[r²SCAN+rVV10] bare NiSi(010), in the setting Pnma, whose b is the shortest axis, F atom (bonded to N; one of 3 alike) of intact adsorbed NF3, coverage 0.89 per nm² (remark: the thin slab distorts; the surface is metastable, as it has a lower form; at best metastable, as a reacted form is lower): F-N bond distance = 1.39 Å, z coordinate relative to the highest non-hydrogen atom of the slab without adsorbate = 3.0 Å
[r²SCAN+rVV10] Ru(0001), with a quarter layer of O in hcp hollows (2×2), F atom (bonded to N; one of 3 alike) of intact adsorbed NF3, coverage 0.99 per nm² (remark: at best metastable, as a reacted form is lower): F-N bond distance = 1.39 Å, z coordinate relative to the highest non-hydrogen atom of the slab without adsorbate = 1.7 Å
[r²SCAN+rVV10] clean Ge(100)-p(2×2) surface with asymmetric dimers, F atom (in F2N; bonded to N; one of 2 alike) of reacted NF3 (split into F2N (on Ge) and F (on Ge)), coverage 0.78 per nm² (remark: other products may be lower): F-N bond distance = 1.43 Å, z coordinate relative to the highest non-hydrogen atom of the slab without adsorbate = 1.1 Å
[r²SCAN+rVV10] hydroxylated monoclinic HfO₂(-111) surface (2.3 terminal OH/nm², 2.3 bridging OH/nm²), F atom (bonded to N; one of 3 alike) of intact adsorbed NF3, coverage 0.76 per nm² (remark: at best metastable, as a reacted form is lower): F-N bond distance = 1.36 Å, z coordinate relative to the highest non-hydrogen atom of the slab without adsorbate = 1.4 Å
[RPBE at r²SCAN's lattice] hexagonal GaN, point defect Fᵢ, charge +1, C1 symmetry: d(F–N) at the defect = 1.530 Å
[r²SCAN+rVV10] bare AlN(10-10), F atom (bonded to N; one of 3 alike) of intact adsorbed NF3, coverage 1.08 per nm² (remark: at best metastable, as a reacted form is lower): F-N bond distance = 1.36 Å, z coordinate relative to the highest non-hydrogen atom of the slab without adsorbate = 2.4 Å